Within r2SCAN+rVV10, C12H14CoLiN10O2 (C2/c) is found to have a m$_e$*[010] of 40 m_0 and an electron effective mass along c of 47 m_0. beta-MnTe$_2$O$_5$ was studied in r2SCAN+U, where its electron effective mass along c equals 0.68 m_0, its m$_e$*[010] equals 1.1 m_0 and its m$_e$*[100] equals 2.3 m_0.